Simulation summary

Formula	System	Method	Remark	Energy relative to the wurtzite film [meV per formula unit]
layered hexagonal phase of AlN with a scandium cation fraction of 16.7%, constrained to stay flat	clamped to the wurtzite phase's (0001) plane at -1% biaxial strain, one quasi-random Al40Sc8N48 cell	DFT (LDA)	not checked against measurements	368.0
AlN, layered hexagonal, buckling suppressed by constraint, cation-site dopants Mg (8.33%) and Ti (8.33%)	clamped to the wurtzite phase's (0001) plane at -3% biaxial strain, one quasi-random Al40Mg4Ti4N48 cell	DFT (LDA)	not checked against measurements	538.5
layered hexagonal phase of GaN with a scandium cation fraction of 25%, constrained to stay flat	clamped to the wurtzite phase's (0001) plane at 0% biaxial strain, one quasi-random Ga36Sc12N48 cell	DFT (LDA)	not checked against measurements	376.6
h-BN-like layered hexagonal AlN (layers held flat)	clamped to the wurtzite phase's (0001) plane at +2% biaxial strain	DFT-PBEsol	not checked against measurements	250.1
layered hexagonal (held flat) ZnO with Mg on 16.7% of the cation sites	clamped to the wurtzite phase's (0001) plane at -2% biaxial strain, one quasi-random Zn40Mg8O48 cell	r2SCAN+rVV10	not checked against measurements	343.1
layered hexagonal (held flat) AlN with In on 16.7% of the cation sites	clamped to the wurtzite phase's (0001) plane at -3% biaxial strain, one quasi-random Al40In8N48 cell	DFT (LDA)	not checked against measurements	716.7
layered hexagonal (held flat) Al0.67Sc0.33N with Ga on 16.7% of the cation sites	clamped to the wurtzite phase's (0001) plane at -3% biaxial strain, one quasi-random Al24Sc16Ga8N48 cell	r2SCAN+rVV10	not checked against measurements	494.5
layered hexagonal phase of AlN with a scandium cation fraction of 27.1%, constrained to stay flat	clamped to the wurtzite phase's (0001) plane at 0% biaxial strain, one quasi-random Al35Sc13N48 cell	DFT (LDA)	not checked against measurements	226.5